First-principles data

Task: estimate the DFT (PBEsol) result for Fe5Si in #164.
Answer: calculated bandgap 0.00 eV